An O atom (neighbours Ga at 1.97 Å (which has 4 O), Zn at 1.97 Å (4 O), Zn at 2.10 Å (4 O), Zn at 2.11 Å (4 O); 3.89 Å from the defect) at an O vacancy (charge 0; the missing O was bonded to 3 Ga; nearest metals Ga at 1.6 Å, Ga at 1.7 Å, Zn at 3.4 Å, Zn at 3.4 Å and Ga at 3.5 Å) in amorphous GaZnO_x (Ga/Zn = 2/1) was studied in r2SCAN with half a core hole (remark: such values missed their lab check; a learned potential made the glass; includes a lasting rearrangement of the glass), where its defect-induced shift of the same atom's O K-edge onset equals -0.16 eV and its shift in the center of gravity of the O K-edge absorption relative to the same atom without the defect equals -0.48 eV.

An O atom (neighbours Ga at 1.85 Å (which has 4 O), Ga at 1.90 Å (3 O), Ga at 1.93 Å (4 O); 2.2 Å from the defect) at an O vacancy (charge 0; the missing O was bonded to 4 Ga; nearest metals Ga at 1.8 Å, Ga at 2.1 Å, Ga at 2.3 Å, Ga at 2.3 Å and Ga at 3.2 Å) in amorphous InGaO_x (In/Ga = 1/2) was studied in r2SCAN with a full core hole (remark: such values missed their lab check; a learned potential made the glass), where its defect-induced shift of the same atom's O K-edge onset equals 0.08 eV and its shift in the center of gravity of the O K-edge absorption relative to the same atom without the defect equals -0.12 eV.

An O atom (neighbours Ga at 1.82 Å (which has 4 O), In at 2.04 Å (5 O), In at 2.26 Å (4 O); 3.21 Å from the defect) at an O vacancy (charge 0; the missing O was bonded to 2 In and 1 Ga; nearest metals In at 1.9 Å, In at 2.0 Å, Ga at 2.9 Å, Zn at 3.9 Å and Zn at 4.0 Å) in reduced-density amorphous InGaZnO₄ (ρ = 5.53 g cm⁻³) was studied in r2SCAN with a full core hole (remark: such values missed their lab check; a learned potential made the glass), where its defect-induced shift of the same atom's O K-edge onset equals -0.29 eV and its shift in the center of gravity of the O K-edge absorption relative to the same atom without the defect equals -0.03 eV.

Within r2SCAN with half a core hole, an O atom (of a hydroxyl; neighbours Ga at 1.94 Å (which has 5 O), In at 2.09 Å (5 O); H at 0.987 Å; 0.99 Å from the defect) at interstitial H (charge +1; as a hydroxyl; nearest metals Ga at 2.4 Å, Ga at 2.6 Å, In at 2.6 Å, Ga at 2.8 Å and Ga at 2.9 Å) in In-Ga-Zn oxide (amorphous, 1:4:1 metal atomic ratio) (remark: such values missed their lab check; a learned potential made the glass; includes a lasting rearrangement of the glass) is found to have a defect-induced shift of the same atom's O K-edge onset of 1.64 eV and a shift in the center of gravity of the O K-edge absorption relative to the same atom without the defect of 1.93 eV.

Within r2SCAN with a full core hole, an O atom (neighbours Zn at 1.94 Å (which has 4 O), Zn at 2.02 Å (4 O), Zn at 2.13 Å (3 O), In at 2.15 Å (5 O); 2.59 Å from the defect) at an O vacancy (charge 0; the missing O was bonded to 1 In and 3 Zn; nearest metals Zn at 1.5 Å, Zn at 1.6 Å, Zn at 1.6 Å, In at 2.4 Å and Zn at 3.6 Å) in In-Ga-Zn oxide (amorphous, 1:1:4 metal atomic ratio) (remark: such values missed their lab check; a learned potential made the glass) is found to have a defect-induced shift of the same atom's O K-edge onset of -0.35 eV and a shift in the center of gravity of the O K-edge absorption relative to the same atom without the defect of -0.04 eV.

An O atom (of a hydroxyl; neighbours Ga at 1.93 Å (which has 5 O), Zn at 2.02 Å (5 O), Zn at 2.14 Å (4 O); H at 0.983 Å; 0.98 Å from the defect) at interstitial H (charge +1; as a hydroxyl; nearest metals Zn at 2.3 Å, Ga at 2.6 Å, Ga at 2.6 Å, Zn at 2.6 Å and Zn at 2.7 Å) in amorphous GaZnO_x (Ga/Zn = 1/1) was studied in r2SCAN with half a core hole (remark: such values missed their lab check; a learned potential made the glass), where its defect-induced shift of the same atom's O K-edge onset equals 1.93 eV and its shift in the center of gravity of the O K-edge absorption relative to the same atom without the defect equals 1.41 eV.

Within r2SCAN with a full core hole, an O atom (neighbours Ga at 1.91 Å (which has 4 O), Ga at 2.06 Å (5 O), In at 2.24 Å (6 O), In at 2.30 Å (5 O); 2.44 Å from the defect) at an O vacancy (charge 0; the missing O was bonded to 2 In and 1 Ga; nearest metals In at 1.9 Å, In at 2.1 Å, Ga at 2.1 Å, In at 3.4 Å and In at 3.5 Å) in amorphous InGaO_x (In/Ga = 3/1) (remark: such values missed their lab check; a learned potential made the glass; it may ionize in a larger cell) is found to have a defect-induced shift of the same atom's O K-edge onset of -0.43 eV and a shift in the center of gravity of the O K-edge absorption relative to the same atom without the defect of -0.15 eV.

An O atom (neighbours Ga at 1.92 Å (which has 5 O), In at 2.09 Å (5 O), In at 2.16 Å (6 O), In at 2.47 Å (5 O); 3.69 Å from the defect) at an O vacancy (charge +2; the missing O was bonded to 2 In and 2 Ga; nearest metals In at 2.2 Å, Ga at 2.2 Å, Ga at 2.3 Å, In at 2.4 Å and In at 3.0 Å) in In-Ga-Zn oxide (amorphous, 3:2:1 metal atomic ratio) was studied in LAK with a full core hole on r2SCAN geometries (remark: such values missed their lab check; a learned potential made the glass; includes a lasting rearrangement of the glass), where its defect-induced shift of the same atom's O K-edge onset equals -0.47 eV and its shift in the center of gravity of the O K-edge absorption relative to the same atom without the defect equals 0.43 eV.

Within r2SCAN with half a core hole, an O atom (neighbours Ga at 1.90 Å (which has 3 O), In at 2.15 Å (6 O), In at 2.20 Å (5 O); 3.25 Å from the defect) at an O vacancy (charge 0; the missing O was bonded to 2 Ga and 1 Zn; nearest metals Ga at 1.6 Å, Ga at 1.7 Å, Zn at 2.7 Å, Ga at 3.4 Å and Zn at 3.5 Å) in In-Ga-Zn oxide (amorphous, 2:3:1 metal atomic ratio) (remark: such values missed their lab check; a learned potential made the glass) is found to have a defect-induced shift of the same atom's O K-edge onset of -0.48 eV and a shift in the center of gravity of the O K-edge absorption relative to the same atom without the defect of 0.00 eV.

Within r2SCAN with a full core hole, an O atom (neighbours Ga at 1.85 Å (which has 5 O), Ga at 1.87 Å (4 O), Ga at 2.02 Å (5 O); 1.45 Å from the defect) at an O vacancy (charge +2; the missing O was bonded to 3 Ga; nearest metals Ga at 1.8 Å, Ga at 2.0 Å, Ga at 2.4 Å, Ga at 3.2 Å and Ga at 3.2 Å) in amorphous GaZnO_x (Ga/Zn = 5/1) (remark: such values missed their lab check; a learned potential made the glass) is found to have a defect-induced shift of the same atom's O K-edge onset of -0.13 eV and a shift in the center of gravity of the O K-edge absorption relative to the same atom without the defect of 0.10 eV.

An O atom (neighbours In at 2.02 Å (which has 4 O), In at 2.08 Å (5 O), In at 2.32 Å (6 O), In at 2.44 Å (6 O); 2.48 Å from the defect) at an O vacancy (charge +2; the missing O was bonded to 3 In; nearest metals In at 2.3 Å, In at 2.3 Å, In at 2.4 Å, Zn at 3.1 Å and In at 3.6 Å) in amorphous InZnO_x (In/Zn = 2/1) was studied in r2SCAN with a full core hole (remark: such values missed their lab check; a learned potential made the glass), where its defect-induced shift of the same atom's O K-edge onset equals -1.20 eV and its shift in the center of gravity of the O K-edge absorption relative to the same atom without the defect equals -0.34 eV.

Within LAK with a full core hole on r2SCAN geometries, an O atom (of a hydroxyl; neighbours Ga at 1.93 Å (which has 4 O), Ga at 2.03 Å (5 O), In at 2.46 Å (6 O); H at 0.997 Å; 1.0 Å from the defect) at interstitial H (charge +1; as a hydroxyl; nearest metals Ga at 2.5 Å, In at 2.6 Å, Ga at 2.6 Å, Ga at 2.7 Å and In at 2.8 Å) in amorphous In-Ga oxide (In:Ga = 1:5) (remark: such values missed their lab check; a learned potential made the glass) is found to have a defect-induced shift of the same atom's O K-edge onset of 1.83 eV and a shift in the center of gravity of the O K-edge absorption relative to the same atom without the defect of 0.84 eV.

An O atom (of a hydroxyl; neighbours Zn at 2.01 Å (which has 4 O), Zn at 2.08 Å (4 O), Zn at 2.14 Å (5 O); H at 0.974 Å; 0.97 Å from the defect) at interstitial H (charge +1; as a hydroxyl; nearest metals Zn at 2.5 Å, Zn at 2.5 Å, Zn at 2.5 Å, Zn at 2.6 Å and Zn at 2.8 Å) in In-Ga-Zn oxide (amorphous, 5:1:6 metal atomic ratio) was studied in r2SCAN with a full core hole (remark: such values missed their lab check; a learned potential made the glass; includes a lasting rearrangement of the glass), where its defect-induced shift of the same atom's O K-edge onset equals 1.79 eV and its shift in the center of gravity of the O K-edge absorption relative to the same atom without the defect equals 0.91 eV.

An O atom (of a hydroxyl; neighbours Zn at 1.99 Å (which has 4 O), Zn at 2.04 Å (4 O), Zn at 2.16 Å (5 O); H at 1.024 Å; 1.02 Å from the defect) at interstitial H (charge +1; as a hydroxyl; nearest metals Zn at 2.2 Å, Zn at 2.4 Å, Zn at 2.5 Å, Zn at 2.6 Å and Zn at 3.0 Å) in amorphous InZnO_x (In/Zn = 1/5) was studied in r2SCAN with half a core hole (remark: such values missed their lab check; a learned potential made the glass; includes a lasting rearrangement of the glass), where its defect-induced shift of the same atom's O K-edge onset equals 1.59 eV and its shift in the center of gravity of the O K-edge absorption relative to the same atom without the defect equals 1.58 eV.

Within r2SCAN with a full core hole, an O atom (neighbours Zn at 1.95 Å (which has 4 O), Ga at 1.96 Å (3 O), Zn at 1.98 Å (4 O), In at 2.21 Å (5 O); 3.21 Å from the defect) at an O vacancy (charge 0; the missing O was bonded to 1 Ga and 2 Zn; nearest metals Zn at 1.3 Å, Ga at 1.6 Å, Ga at 2.8 Å, Zn at 2.9 Å and Zn at 3.4 Å) in In-Ga-Zn oxide (amorphous, 1:3:6 metal atomic ratio) (remark: such values missed their lab check; a learned potential made the glass) is found to have a defect-induced shift of the same atom's O K-edge onset of 0.12 eV and a shift in the center of gravity of the O K-edge absorption relative to the same atom without the defect of -0.11 eV.

Within r2SCAN with a full core hole, an O atom (neighbours Zn at 1.83 Å (which has 3 O), Ga at 1.86 Å (4 O), Ga at 1.91 Å (4 O); 3.4 Å from the defect) at an O vacancy (charge +2; the missing O was bonded to 2 In and 2 Zn; nearest metals Zn at 1.8 Å, In at 2.3 Å, In at 2.3 Å, Zn at 2.8 Å and Ga at 3.3 Å) in amorphous In-Ga-Zn oxide (In:Ga:Zn = 1:1:2) (remark: such values missed their lab check; a learned potential made the glass) is found to have a defect-induced shift of the same atom's O K-edge onset of 0.04 eV and a shift in the center of gravity of the O K-edge absorption relative to the same atom without the defect of 0.57 eV.